Calculated properties

With hybrid DFT (HSE06), we obtain for interstitial O near the interface of SiO2 on 4H-SiC(11-20) (7.4 Å into the 4H-SiC from interface 2, bonded to 1 C + 2 Si at charge +2, bonded to 4 Si at charge -2) (remark: one site in one model; one charge is only metastable; this method missed its lab check) a (+2/+1) charge transition level above the VBM of 4H-SiC of -0.29 eV, an energy of the 4H-SiC CBM above the +2/+1 transition level of 3.43 eV, a thermodynamic transition level ε(+2/+1) relative to the valence band maximum of amorphous SiO2 of 1.84 eV, a CTL (+2/+1) depth below the a-SiO2 CBM of 5.63 eV, a (0/-1) charge transition level above the VBM of 4H-SiC of 3.52 eV and an energy of the 4H-SiC CBM above the 0/-1 transition level of -0.38 eV.